{"formula": "TaRuRhCo", "sg": "Pmmm, No. 47", "xc": "PET-OMat-S (machine-learned potential)", "bulk modulus [GPa]": 245}
{"formula": "Ho18Co5Sn4", "sg": "Pm", "xc": "PBE", "volume [Å³/atom]": 25.4}